β-Si3N4, N antisite on the Si site (NSi), N↑ − N↓ equivalent to 0 μB at q = +1 and 1 μB at q = 0
functional: r2SCAN meta-GGA
remark: such values missed their lab check
relaxation energy in charge state +1, from the equilibrium geometry of charge state 0: 0.61 eV
Huang–Rhys factor in charge state +1, starting from the geometry of charge state 0: 10
effective mode energy in charge state +1, one-dimensional +1/0 configuration coordinate: 46 meV
relaxation energy in charge state 0, from the equilibrium geometry of charge state +1: 2.29 eV
Huang–Rhys factor in charge state 0, starting from the geometry of charge state +1: 51
effective mode energy in charge state 0, one-dimensional +1/0 configuration coordinate: 42 meV

amorphous HfO2 with 6.7×10¹⁴ OH/cm², reaction O-H* + Ru(tmm)(CO)3 → O-Ru(CO)3(tmm·H)* (Ru(tmm)(CO)3 = tricarbonyl(trimethylenemethane)ruthenium) at a full inhibitor layer of aniline (bound by aniline + OH* → C6H6N* + H2O; 4.2 per nm²), 10 Pa gas pressure, 1.19 nm² cell
functional: transition-state theory on optB88-vdW//r2SCAN+rVV10
remark: not checked against measurements; from a constrained structure, not a true saddle; one patch of a glass that a learned potential made; the final products' energy is unknown; with estimated vibrations
log10 of the site-normalised net rate (s⁻¹) at 150 °C, parallel reactions not considered: -47.8
log10 of the site-normalised net rate (s⁻¹) at 250 °C, parallel reactions not considered: -39.0
log10 of the site-normalised net rate (s⁻¹) at 350 °C, parallel reactions not considered: -33.0

low quartz (SiO2), H–Zr complex (H_i–Zr_Si), charge 0, spin 1/2, about C1 symmetry, nucleus: O with 1 H at 0.98 Å, 1 Si at 1.67 Å and 1 Zr at 2.19 Å, 2.19 Å from the atom with the most spin
functional: r2SCAN on HSE06 geometries
remark: this charge is never the stable one
¹⁷O quadrupole coupling constant: -6.89 MHz
net unpaired spin inside the atomic Voronoi polyhedron: 0.069 electrons

Ge(111) with one Cl bonded to every outermost Ge atom, etch step (*Ge)2GeCl2 → the surface without it + GeCl2(g) (GeCl2 leaving; once the site has reacted with 1 HCl), in-plane supercell area: 1.25 nm2
functional: transition-state theory on r2SCAN+rVV10
remark: this method missed its lab check on barriers; includes the strain of a crowded layer; the products lie above the transition state
log10(k/s⁻¹) for barrier crossing at 25 °C: -2.3
log10(k/s⁻¹) for barrier crossing at 250 °C: 4.9
log10(k/s⁻¹) for barrier crossing at 600 °C: 8.8

alpha-Al2O3 [R-3c, no. 167], Al-site vacancy (VAl), charge 0, spin 3/2, about C3 symmetry, nucleus: Al with 6 O at 1.86 to 1.97 Å, 3.0 Å from the atom with the most spin, mean of 3 alike
functional: HSE06 hybrid DFT
remark: the ground state is unsure; the isotropic part lacks core polarization
aluminum-27 A-tensor principal value closest to zero: -0.49 MHz
principal ²⁷Al hyperfine coupling of second-largest magnitude: -1.29 MHz
principal ²⁷Al hyperfine coupling of largest magnitude: -1.42 MHz

monoclinic indium gallium zinc oxide (InGaZnO4) [P2/m, no. 10], W substituting for Ga (WGa), cation-ordered structure, total magnetic moment 0 μB for q = +3 and 1 μB for q = +2
functional: HISS + one-dimensional multiphonon theory with HSE06 coupling
remark: from an extrapolated curve; other routes probably dominate; such values missed their lab check badly, and real capture can be far faster
electron trapping cross-section at 300 K, direct multiphonon mechanism, trap charge +3 before capture: 8.4e-16 cm²

amorphous In-Ga-Zn-O (In:Ga:Zn = 3:1:1), O atom (neighbours Ga at 1.86 Å (which has 4 O), In at 2.12 Å (5 O), In at 2.37 Å (6 O); 2.2 Å from the defect) at an O vacancy (charge +2; the missing O was bonded to 2 In and 1 Ga; nearest metals Ga at 1.9 Å, In at 2.2 Å, In at 2.2 Å, In at 3.4 Å and In at 3.8 Å)
functional: r2SCAN with a full core hole
remark: such values missed their lab check; a learned potential made the glass; includes a lasting rearrangement of the glass
change in oxygen K-edge X-ray absorption onset energy from that of the same atom without the defect: 0.32 eV
O K-edge XAS centroid shift vs. the same atom in the defect-free structure: 0.21 eV

Hf0.5Zr0.5O2 (polar orthorhombic, Pca2_1) with Sc on 6.25% of cation sites and O-site vacancies of which 1.56% of O sites are compensating and 3.12% uncompensated, stress-free, one Hf15Zr15Sc2O61 SQS, homogeneous ferroelectric reversal, oxygen shifting across the cation planes via the Pbcm phase
functional: DFT (PBEsol)
remark: the same calculation in r2SCAN+rVV10 missed its lab check; real films switch at far lower fields
intrinsic coercive field from the maximum slope of the switching path, forward: 15.7 MV/cm
theoretical intrinsic coercivity from the steepest slope of the polarization-reversal path, backward: 15.1 MV/cm

Si2Cl6 adsorbed on Co/Si-terminated CoSi2(110)
functional: rev-vdW-DF2
ΔZPE_ads: 0.01 eV
net atoms-in-molecules (AIM) charge of the adsorbate: -0.07 e
ΔΦ upon adsorption (1 adsorbate per 1.21 nm²): -0.45 eV
harmonic ν_max of the adsorbate: 583 cm-1

an isolated pair of neutral Fe and Br atoms, lowest electronic state found, classical scattering by the repulsive part of the potential, by centre-of-mass energy
functional: scalar-relativistic LDA
remark: not checked against measurements
diffusion cross section at 100 eV: 3.68 Å²
diffusion cross section at 300 eV: 2.33 Å²
diffusion cross section at 1000 eV: 1.26 Å²
diffusion cross section at 3000 eV: 0.633 Å²

AlI3 adsorbed on Al-terminated θ-CuAl2(001)
functional: RPBE//rev-vdW-DF2
remark: the same calculation in rev-vdW-DF2 missed its lab check; some starts fell apart, so it may be short-lived
adsorption energy (negative values indicate binding): -1.30 eV
energy of formation from Al(s), HI(g) and H2(g): -3.97 eV

bare W(110), methoxo(methyl)bis(methylcyclopentadienyl)hafnium adsorbed on a full inhibitor layer of aniline (bound by aniline → C6H6N* + ½ H2; 2.0 per nm²), less one molecule per cell,, 1.48 nm² cell
functional: transition-state theory on rev-vdW-DF2//r2SCAN+rVV10
remark: not checked against measurements; with estimated vibrations
Arrhenius activation energy for molecular desorption (250 °C): 1.73 eV
log10 of the rate coefficient for molecular desorption in s⁻¹ at 150 °C: 1.5
log10 of the rate coefficient for molecular desorption in s⁻¹ at 250 °C: 5.4
log10 of the rate coefficient for molecular desorption in s⁻¹ at 350 °C: 8.1

the gas-phase dissociative ionization e⁻ + TaOI → TaI⁺ + O + 2 e⁻
functional: CCSD(T)//ωB97X-D3(BJ)
remark: not checked against measurements; a ground state's spin is unsure
Eth (thermochemical, 0 K): 15.28 eV

gas-phase reaction Si(CH3)3(NHSi(CH3)3) + SiH(NH2)3 → SiH(CH3)3 + Si(CH3)3(NHSi(NH2)3), second reactant: a molecular model of a hydride on nitride; surface modeled: silicon nitride
functional: PBE0-D3(BJ)//ωB97X-D3(BJ)
remark: not checked against measurements
enthalpy of reaction at 298 K: -15.9 kJ mol⁻¹

third intermediate in the aqueous cleavage of the Si-O bond of SiF3-OSi(OH)3 (a cluster model of SiO2) by HF2⁻, 3 further explicit waters, etchant at 1 mol/L, associative path; at this point: adduct
functional: ωB97M-V/SMD//B3LYP-D4
Wiberg bond order (WBO) of the silicon–oxygen bond to the leaving group: 0.37
central Si atomic charge (IAO): 2.01 e
IAO atomic charge on the departing O atom: -0.85 e

surface reaction Ir(CH2CHCH2)3(ads) → Ir(CH2CHCH2)2(CH2CHCH)(ads) + H(ads) on Al/Ir-terminated IrAl(110) initially covered with CH2CHCH2 at 2.8 per nm², periodic surface cell of 1.79 square nanometres
functional: RPBE//rev-vdW-DF2
remark: the clean surface was searched harder than the layer; it binds differently on the clean surface
difference in gas-referenced transition-state energy between the covered and clean surfaces (covered − clean): 0.92 eV